DFT results

monoclinic Na₂Ag₂PuTe₄ (C2/m) was studied in HSE06, where its computed E_g equals 0.00 eV.
monoclinic CsTiP₂S₈ (Cc) was studied in r²SCAN+rVV10, where its nearest-neighbour P–S distance equals 1.95 angstrom, its d_NN(S–S) equals 2.03 angstrom, its nearest-neighbour Ti–S distance equals 2.41 angstrom and its nearest-neighbour Cs–S distance equals 3.60 angstrom.
Within r2SCAN, trigonal Ti₃SnCN (P3̄m1) is found to have an occupation n_3d per Ti atom of 2.8, a titanium 3d band centre (filled states only, Fermi level at zero) of -3.01 eV, an occupation n_5s per Sn atom of 1.4, a tin 5s band centre (filled states only, Fermi level at zero) of -8.04 eV, an occupation n_5p per Sn atom of 2.9 and a tin 5p band centre (filled states only, Fermi level at zero) of -3.94 eV.
Within r2SCAN, tetragonal Ag₁₂In₃Sn (P4/mmm) is found to have an occupation n_5s per Sn atom of 1.7, a tin 5s band centre (filled states only, Fermi level at zero) of -7.37 eV, an occupation n_5p per Sn atom of 3.1 and a tin 5p band centre (filled states only, Fermi level at zero) of -3.29 eV.